Pt2Cu5 in C2/c by HSE03 -> calculated band gap 0.00 eV
CaCoSb2 in P4/nmm, (101) surface, 7.8 Å film by HSE06 hybrid DFT -> calculated band gap 0.00 eV
MnNiSn4 in I422 by BEEF-vdW -> calculated band gap 0.00 eV
Ag8Si3GeS12 in P1 by HSE06 hybrid DFT -> calculated band gap 2.42 eV
Sc3Ru2PdIn3 in P-62m, (10-10) slab, 13.2 Å thick by PBEsol+DMFT -> calculated band gap 0.00 eV
MoCu4 in I4/mmm, (110) surface, 3.6 Å film by DFT (PBEsol) -> calculated band gap 0.00 eV
La5P4As, (001) film, about 11 Å thick ({110} on the underlying cubic axes), with Sc for the outermost La by HSE06 hybrid DFT -> calculated band gap 0.00 eV
Na4In3RhSe8 in R-3m by DSH -> calculated band gap 1.92 eV
Ta2NbW3 in Cmmm, (010) slab, 6.8 Å thick by HSE06 hybrid DFT -> calculated band gap 0.00 eV
YLu7C3N in Cm by r2SCAN+SOC -> calculated band gap 0.00 eV
LaRu2Sb2, (101)-oriented film, thickness: approx. 8 Å, indexing: ordered cell, substitution: As for outermost Sb by HSE06 hybrid DFT -> calculated band gap 0.00 eV
InGaAl4As6 in Cm by HSE06 hybrid DFT -> calculated band gap 2.06 eV
CaAgBi in Pnma by r2SCAN+D3(BJ)-ATM -> calculated band gap 0.00 eV
PtAg, (110)-oriented film, approximately 8 Å thick, {100} in cubic notation, with gold replacing the outermost silver by rev-vdW-DF2 -> calculated band gap 0.00 eV
ScAlN2, (001)-oriented film, approximately 8 Å thick, {100} in cubic notation, with yttrium replacing the outermost scandium by HSE12 -> calculated band gap 0.45 eV
Pd2SeS3 in Pc, two-dimensional crystal, 2-layer by HISS -> calculated band gap 1.80 eV